Simulation summary

Within LAK ΔSCF on r2SCAN geometries, amorphous In-Ga-Zn oxide (In:Ga:Zn = 1:3:2) (defect-free) (remark: such values missed their lab check; a learned potential made the glass) is found to have a change in the mean binding-energy difference O 1s less Ga 2p (relative to crystalline β-Ga2O3, mean over 6 quenched samples) of -0.17 eV, a change in the mean binding-energy difference O 1s less Ga 2p (relative to crystalline β-Ga2O3, lowest of 6 quenched samples) of -0.27 eV, a change in the mean binding-energy difference O 1s less Ga 2p (relative to crystalline β-Ga2O3, highest of 6 quenched samples) of -0.06 eV, a 1σ variation of the shift in mean ΔBE(O 1s − Ga 2p) across 6 quenched models of 0.08 eV, a change in the mean binding-energy difference O 1s less In 3d (relative to crystalline In2O3, mean over 6 quenched samples) of 0.24 eV and a change in the mean binding-energy difference O 1s less In 3d (relative to crystalline In2O3, lowest of 6 quenched samples) of 0.04 eV.
Within HSE06 ΔSCF on r2SCAN geometries, amorphous In-Ga-Zn oxide (In:Ga:Zn = 1:1:2) (defect-free) (remark: such values missed their lab check; a learned potential made the glass) is found to have a change in the mean binding-energy difference O 1s less Ga 2p (relative to crystalline β-Ga2O3, mean over 6 quenched samples) of -0.24 eV, a change in the mean binding-energy difference O 1s less Ga 2p (relative to crystalline β-Ga2O3, lowest of 6 quenched samples) of -0.34 eV, a change in the mean binding-energy difference O 1s less Ga 2p (relative to crystalline β-Ga2O3, highest of 6 quenched samples) of -0.10 eV, a 1σ variation of the shift in mean ΔBE(O 1s − Ga 2p) across 6 quenched models of 0.08 eV, a change in the mean binding-energy difference O 1s less In 3d (relative to crystalline In2O3, mean over 6 quenched samples) of 0.12 eV and a change in the mean binding-energy difference O 1s less In 3d (relative to crystalline In2O3, lowest of 6 quenched samples) of 0.06 eV.
amorphous Ga-Zn oxide (Ga:Zn = 5:1) (defect-free, quenched sample 1) was studied in LAK ΔSCF on r2SCAN geometries (remark: such values missed their lab check; a learned potential made the glass), where its Δ(ΔBE) vs. crystalline β-Ga2O3 (mean O 1s BE minus mean Ga 2p BE) equals -0.11 eV and its change in the average core-level separation E_b(O 1s) − E_b(Zn 2p) compared with the ZnO crystal equals 0.02 eV.
amorphous In-Ga-Zn oxide (In:Ga:Zn = 2:2:1) (defect-free) was studied in r2SCAN ΔSCF (remark: such values missed their lab check; a learned potential made the glass), where its change in the mean binding-energy difference O 1s less Ga 2p (relative to crystalline β-Ga2O3, mean over 8 quenched samples) equals -0.31 eV, its change in the mean binding-energy difference O 1s less Ga 2p (relative to crystalline β-Ga2O3, lowest of 8 quenched samples) equals -0.42 eV, its change in the mean binding-energy difference O 1s less Ga 2p (relative to crystalline β-Ga2O3, highest of 8 quenched samples) equals -0.23 eV, its 1σ variation of the shift in mean ΔBE(O 1s − Ga 2p) across 8 quenched models equals 0.05 eV, its change in the mean binding-energy difference O 1s less In 3d (relative to crystalline In2O3, mean over 8 quenched samples) equals 0.08 eV and its change in the mean binding-energy difference O 1s less In 3d (relative to crystalline In2O3, lowest of 8 quenched samples) equals -0.02 eV.
Within LAK ΔSCF on r2SCAN geometries, an amorphous oxide with a metal composition of In:Ga:Zn = 10:1:1 (defect-free) (remark: such values missed their lab check; a learned potential made the glass) is found to have a change in the mean binding-energy difference O 1s less Ga 2p (relative to crystalline β-Ga2O3, mean over 4 quenched samples) of -0.43 eV, a change in the mean binding-energy difference O 1s less Ga 2p (relative to crystalline β-Ga2O3, lowest of 4 quenched samples) of -0.52 eV, a change in the mean binding-energy difference O 1s less Ga 2p (relative to crystalline β-Ga2O3, highest of 4 quenched samples) of -0.33 eV, a 1σ variation of the shift in mean ΔBE(O 1s − Ga 2p) across 4 quenched models of 0.09 eV, a change in the mean binding-energy difference O 1s less In 3d (relative to crystalline In2O3, mean over 4 quenched samples) of -0.10 eV and a change in the mean binding-energy difference O 1s less In 3d (relative to crystalline In2O3, lowest of 4 quenched samples) of -0.15 eV.